Computed values

With r²SCAN with HSE06 band edges, we obtain for Cl in an interstitial position in β-gallium(III) oxide (remark: a lower state may be missing) a maximum stable charge state, q<sub>max</sub> of 1 e and a lowest charge state that is stable of -1 e. Calculations on gaseous SiCl3(OCH2CF3) (name: trichloro(2,2,2-trifluoroethoxy)silane) with binary-encounter-Bethe (BEB) theory on Hartree-Fock orbitals with an ωB97M-V threshold (remark: not checked against measurements) yield a total electron ionization cross section at 100 eV of 17.6 Å², a total electron ionization cross section at 200 eV of 14.8 Å², a total electron ionization cross section at 500 eV of 9.12 Å² and a total electron ionization cross section at 1000 eV of 5.65 Å². With RPBE, we obtain for a single W adatom on 1 ML pseudomorphic Al/Ru(0001) (remark: the same calculation in r2SCAN+rVV10 missed its lab check on metal adatoms; functionals disagree on its spin; the added element's arrangement is assumed) an atomic adsorption energy with respect to the isolated atom (negative means binding) of -3.616 eV. With r²SCAN-D4//ωB97X-D3(BJ), we obtain for the dipolar dissociation (DD) channel e⁻ + Si<sub>2</sub>H<sub>5</sub>Cl → H⁻ + [SiH<sub>3</sub>SiHCl]⁺ + e⁻ (gas phase) (parent molecule: chlorodisilane) (remark: not checked against measurements) a thermochemical threshold E<sub>th</sub>(0 K) of 10.43 eV. Calculations on AlH(CH<sub>3</sub>)<sub>2</sub>* → Al(CH<sub>3</sub>)<sub>2</sub>* + H* on the Al-terminated Al<sub>3</sub>Ta(110) surface with RPBE//rev-vdW-DF2 (remark: this method puts whole depositions too far uphill) yield a reaction energy with each species adsorbed separately of 0.62 eV. Calculations on an isolated pair of neutral Cr and Fe atoms (lowest electronic state found, relative to the separate atoms) with scalar-relativistic LDA (remark: not checked against measurements) yield an interaction energy at a separation of 1.8 Å of -2.390 eV and an interaction energy at a separation of 2 Å of -2.263 eV. Calculations on the gas-phase atomization of HF to F + H with r²SCAN-D4//ωB97X-D3(BJ) (remark: not checked against measurements) yield a ΔE<sub>diss</sub>(0 K) of 5.68 eV. With one-shot HSE06 on r²SCAN+rVV10 orbitals and geometries, we obtain for a free-standing Hf<sub>0.5</sub>Zr<sub>0.5</sub>O<sub>2</sub> slab (parent phase: monoclinic P21/c, orientation: (110), cation layers: 8) (Hf and Zr in alternate planes, with 2 H2O taken up on each face per 38 Å² cell) (remark: this method missed its lab check; sensitive to the arrangement of H; the k-mesh can miss a band edge) a bulk-referenced ionization potential (average of the two surfaces) of 6.54 eV. With r²SCAN + SOC + Boltzmann transport with a constant relaxation time, we obtain for B20 AlPt (r2SCAN structure) (remark: the same calculation in r2SCAN missed its lab check on Hall coefficients for a constant mean free path) an ordinary Hall effect (OHE) coefficient at 295 K (weak field, negative for electrons) of 3.46 ×10⁻¹⁰ m³/C. Calculations on the aqueous transformation of the reactants HCl and In(OH)<sub>2</sub>(NHIn(OH)<sub>2</sub>(H<sub>2</sub>O))(H<sub>2</sub>O) into the products In(OH)<sub>2</sub>(NH<sub>2</sub>)(H<sub>2</sub>O) and InCl(OH)<sub>2</sub>(H<sub>2</sub>O) (undissociated molecules at 1 mol/L in pure water, no explicit solvent) with PBE0-D3(BJ)/SMD//B3LYP-D4 (remark: checked against only a few measurements) yield a reaction free energy at 25 °C of -93.4 kJ mol⁻¹. With r²SCAN+rVV10, we obtain for one N2 molecule in amorphous SiBCN with 8 at.% H (Si<sub>28</sub>B<sub>24</sub>N<sub>54</sub>C<sub>8</sub>H<sub>10</sub> model) (at one cell's bottleneck, in a ring of 8 Si, 3 B and 11 N atoms, centred 1.91 Å from the nearest atom of the undisturbed glass, closest contact N to H 2.21 Å) (remark: not checked against measurements; the glass is a bond-switching model; for the intact gas, which may also react with the glass) a permeation barrier (highest point on the lowest-barrier path through the glass, relative to the free gas) of 1.18 eV and a ZPVE contribution to the permeation energy barrier of 0.06 eV. With HSE06 hybrid DFT, we obtain for interstitial N<sub>2</sub> in amorphous In-Ga-O (In:Ga = 2:1) (at a site beside a void where it rests at charge 0 as an N2 molecule, with N bonded to no metal, and N bonded to In at 2.35 Å, Fermi level at the conduction band minimum, against N2 gas) (remark: a learned potential made the glass; not checked against measurements; without dispersion; one site in one model) a formation energy of the defect in the 0 charge state of 1.49 eV. With r²SCAN+rVV10, we obtain for the reaction O-H* + MoOCl4 → O-MoOCl3* + HCl at a full inhibitor layer of bis(dimethylamino)dimethylsilane (bound by SiMe2(NMe2)2 + H* → SiC4H12N* + C2H7N; 2.1 per nm²) on OH-terminated amorphous SiO<sub>2</sub> (4.1 OH nm⁻²) (1.45 nm² cell) (remark: not checked against measurements; one patch of a glass that a learned potential made; the adsorbed precursor is ionized, so this holds only at about one per cell; the slab has a lower form) a reaction barrier from the adsorbed state of 1.15 eV. Calculations on Hf-site Sn in monoclinic hafnia (charge -2, no free-carrier scattering, 1e20 defects/cm³, averaged over directions) with r²SCAN + T-matrix and Boltzmann transport (remark: this method missed its lab check on dopants that give free carriers; the defect's scattering is probably a little low; the host's anharmonic force constants fit less well than usual) yield a 200 K lattice thermal conductivity of 16.0 W/mK, a 400 K lattice thermal conductivity of 8.32 W/mK and a 600 K lattice thermal conductivity of 5.81 W/mK. With r²SCAN with HSE06 band edges, we obtain for Ti in an interstitial position in monoclinic zirconium dioxide (in the growth that favours it most, with chemical potentials relative to the elements of -0.28 eV for Ti) (remark: a lower state may be missing; an unsure finite-size correction; not checked against measurements) a formation energy (charge +4, Fermi level at VBM) of -10.98 eV. With r²SCAN with half a core hole, we obtain for an O atom (neighbours Zn at 1.90 Å (which has 3 O), Zn at 2.00 Å (4 O), In at 2.17 Å (5 O); 2.03 Å from the defect) at an O vacancy (charge +2; the missing O was bonded to 1 In and 3 Zn; nearest metals Zn at 2.2 Å, In at 2.2 Å, Zn at 2.4 Å, Zn at 2.5 Å and Zn at 3.3 Å) in a-InGaZnO<sub>4</sub> (remark: such values missed their lab check; a learned potential made the glass) an O K-edge absorption onset shift relative to the same atom without the defect of -0.03 eV and an O K-edge absorption centroid shift relative to the same atom without the defect of -0.79 eV. Calculations on the homogeneous gas-phase protolytic reaction between Rh(CH<sub>2</sub>CHCH<sub>2</sub>)(CO)<sub>2</sub> and N<sub>2</sub>H<sub>4</sub> producing Rh(NH<sub>2</sub>NH)(CO)<sub>2</sub> and CH<sub>3</sub>CHCH<sub>2</sub> with ωB97X-D3(BJ) yield a length of the first reactant's rhodium–carbon bond undergoing reaction of 2.17 angstrom, a Mayer bond order of the reacting Rh-C bond in the first reactant of 1.51, a Hirshfeld partial charge on the Rh atom of the first reactant of 0.16 e, a bond distance d(H–N) (reactant 2, reacting bond) of 1.02 angstrom and a H–N Mayer bond order in the second reactant (reacting bond) of 0.99. With r²SCAN+rVV10, we obtain for HBr adsorbed on bare θ-TaN(0001), ending in Ta (coverage 1.12 per nm², intact) (remark: the surface is metastable, as it has a lower form; at best metastable, as a reacted form is lower in r2SCAN+rVV10) a length of the shortest adsorbate-to-surface Br-Ta bond of 2.70 angstrom and a largest change in bromine-hydrogen bond length on adsorption of 0.049 angstrom. Calculations on interstitial Co in α-GeTe [R3m] with DD-RSH-CAM (remark: a lower state may be missing; this method missed its lab check on levels) yield a zero-phonon line energy E<sub>ZPL</sub> for capture of a hole by the defect with charge +1 of 0.37 eV, a lattice relaxation energy for hole capture by the +1 charge state of 0.13 eV, a mean phonon energy E<sub>ph</sub> for capture of a hole by the +1 charge state of 13 meV, a lower bound on the HR factor for hole capture at charge +1 of 9.5, a classical barrier for nonradiative hole capture in charge state +1 of 0.12 eV and an E<sub>em</sub> (radiative h⁺ capture, initial charge +1) of 0.24 eV. With RPBE-D3//r²SCAN+rVV10, we obtain for bis(1,4-di-tert-butyl-1,4-diazabutadiene)cobalt adsorbed on hydroxylated α-Al2O3(0001), with 15.3 bridging OH per nm² (coverage 0.73 per nm², intact) (remark: not checked against measurements) a ΔE<sub>ads</sub> (negative means binding) of -1.16 eV. With RPBE, we obtain for the Σ17 (334)[1-10] symmetric tilt grain boundary in bcc Mo (remark: the same calculation in r2SCAN missed its lab check) a grain boundary energy per unit area of 1.782 J/m^2. Calculations on the gas-phase reaction Mo(C2Me2)(CO)5 → Mo(CO)5 + butyne (C2Me2: 2-butyne, butyne: 2-butyne) with ωB97M-V//PBE0-D3(BJ) (remark: this method missed its lab check) yield a bond dissociation enthalpy at 298 K of 107.5 kJ mol⁻¹, a Gibbs energy change on reaction at 298 K and 1 bar of 59 kJ mol⁻¹, a Gibbs energy change on reaction at 500 K and 1 bar of 25 kJ mol⁻¹ and a Gibbs energy change on reaction at 700 K and 1 bar of -8 kJ mol⁻¹. With HISS, we obtain for near-interface regular Al–O bond, a-Al<sub>2</sub>O<sub>3</sub> on a-InGaZn<sub>4</sub>O<sub>7</sub> (0.9 Å into the amorphous Al2O3 from interface 1, total charge 0, reaction: Al-O + H2 → Al-H + H-O) (remark: one path at one site in one model; not checked against measurements) a barrier height for the reverse reaction of 0.48 eV. With optB88-vdW//rev-vdW-DF2, we obtain for the surface reaction CH<sub>3</sub>NH_ads → CH<sub>2</sub>NH_ads + H_ads on NiSi(010) terminated by both Ni and Si atoms (axis convention b < a < c) (remark: not checked against measurements) a reaction energy with each species adsorbed separately of -0.29 eV.